compound  symmetry  system  functional  remark  result
chalcopyrite CuAlSe2  I-42d  (110) surface, 8.0 Å film  RPBE  doubtful: it includes the strain energy of another functional's geometry  surface energy 0.3 J/m2
ordered AlAs₀.₇₅Sb₀.₂₅  Pmm2  -  LDA  -  volume 24 Å³/atom